First-principles data

Q: What does the learned potential PET-OMATPES, at its own relaxed structure and not DFT's give for BaCoN (Pnma, #62)?
A: The volume in a learned potential, at its own relaxed structure is 20.58 Å³ per atom, the formation energy in a learned potential, at its own relaxed structures is -0.569 eV per atom and the energy above rivals in a learned potential, at its own relaxed structures is -51 meV per atom.

Q: What does r2SCANh give for NaMnRuF6 (P42nm, #102)?
A: The calculated least direct gap is 2.18 eV and the density is 4.18 g/cm³.